DFT results

GGA-PBEsol predicts that In3AuNi2Y3 in P-62m has a density of states within about 0.2 eV of the Fermi level of 0.674 states/eV per atom. r2SCAN+SOC gives a (0 0 1) slab of Ga5Zn2Ag4 in C2/m (18.9 Å thick) a density of states within about 0.2 eV of the Fermi level of 0.324 states/eV per atom.